Cu (copper), (001) face, 5.3 Å thick film; GGA-PBEsol; mean distance to the nearest neighbour: 2.501 Å; distance between the film's outermost nuclei: 3.494 Å; shortest distance between two atoms: 2.501 Å
rhombohedral ordered Mg0.5Hg0.25Zn0.25Te (R3m, no. 160), (11-20) face, 6.9 Å thick film; GGA-PBE; mean distance to the nearest neighbour: 2.731 Å; distance between the film's outermost nuclei: 5.165 Å; shortest distance between two atoms: 2.618 Å
orthorhombic VNbS4 (Cmmm, no. 65), (010) face, 8.3 Å thick film; GGA-PBEsol; mean distance to the nearest neighbour: 2.278 Å; distance between the film's outermost nuclei: 8.059 Å; shortest distance between two atoms: 2.191 Å
orthorhombic Au2O3 (digold trioxide) (Fdd2, no. 43), (010) face, 6.4 Å thick film; r²SCAN; mean distance to the nearest neighbour: 1.971 Å; distance between the film's outermost nuclei: 5.209 Å; shortest distance between two atoms: 1.945 Å
tetragonal NbAs (niobium arsenide) (I4_1md, no. 109), (100) face, 3.5 Å thick film; GGA-PBE; mean distance to the nearest neighbour: 2.528 Å; distance between the film's outermost nuclei: 4.989 Å; shortest distance between two atoms: 2.485 Å
tetragonal WGeSi (I4mm, no. 107), (100) face, 4.9 Å thick film; GGA-PBEsol; mean distance to the nearest neighbour: 2.511 Å; distance between the film's outermost nuclei: 3.571 Å; shortest distance between two atoms: 2.413 Å
CrP (P63/mmc), (11-20) surface, 7.6 Å film; DFT-LDA (remark: doubtful); mean distance to the nearest neighbour: 2.209 Å; distance between the film's outermost nuclei: 6.194 Å; shortest distance between two atoms: 2.142 Å
RbF (Fm-3m), (001) surface, 8.2 Å film; DFT-LDA; mean distance to the nearest neighbour: 2.711 Å; distance between the film's outermost nuclei: 5.457 Å; shortest distance between two atoms: 2.693 Å